DFT (r2SCAN) run on ordered Y2Se0.5Te2.5 [C2/m], -2.4% equibiaxial strain in (010) finished: maximum distance from Se to its first-shell neighbors = 3.047 Å, out-of-plane strain normal to (010) = 1.309 %
r2SCAN+rVV10 run on α-GeSe [Pnma], -3% biaxial strain in the (001) plane finished: maximum distance from Se to its first-shell neighbors = 2.563 Å, out-of-plane strain normal to (001) = 3.904 %
HSE06+D3 run on Sn2ZrS4Se2 [Cm], +0.8% [010] uniaxial strain finished: maximum distance from Se to its first-shell neighbors = 2.796 Å, mean transverse strain ε_trans = -0.198 %
r2SCAN+D3(BJ) run on ordered SnS1.5Se0.5 [P-1], -3.6% equibiaxial strain in (001) finished: maximum distance from Se to its first-shell neighbors = 2.702 Å, out-of-plane strain normal to (001) = 1.687 %
r2SCAN+rVV10 run on β-SnSe [Cmcm], -3% biaxial strain in the (001) plane finished: maximum distance from Se to its first-shell neighbors = 2.991 Å, out-of-plane strain normal to (001) = 2.071 %
r2SCAN+D3(BJ) run on C6H2B2Cl2Se4 [P-1], -2% biaxial strain in the (001) plane finished: maximum distance from Se to its first-shell neighbors = 1.927 Å
DFT (PBEsol) run on Sn2Te2Se [Cmc2_1], -1.5% [100] uniaxial strain finished: maximum distance from Se to its first-shell neighbors = 3.011 Å, mean transverse strain ε_trans = 0.583 %
DFT (r2SCAN) run on SnAg2SbSe4 [P2/m], -1.2% equibiaxial strain in (001) finished: maximum distance from Se to its first-shell neighbors = 2.885 Å, out-of-plane strain normal to (001) = 1.312 %